Computed values

Within r2SCAN+rVV10, the hydrogen interstitial (H_i) in the vicinity of the monolayer MoS$_{2}$/a-SiO$_{2}$ interface (depth 0.4 Å in 1L-MoS$_{2}$ (from interface 2), 1 O neighbours at q = +1, 1 S neighbours at q = -1) (remark: one site in one model; includes a wider rearrangement of the stack; the same calculation in HSE06 missed its lab check) is found to have a (+1/-1) charge transition level above the VBM of monolayer MoS$_{2}$ of 1.63 eV.
Within HISS, an S vacancy with added H near the interface of amorphous HfO2 on monolayer MoS2 (1.5 Å into the monolayer MoS2 from interface 1) (remark: one site in one model; the passivant doesn't stay bonded at the defect; its depth differs with its charge; a broken-symmetry spin state; the same calculation in HSE06 missed its lab check) is found to have a (+1/0) charge transition level above the VBM of monolayer MoS$_{2}$ of 1.03 eV.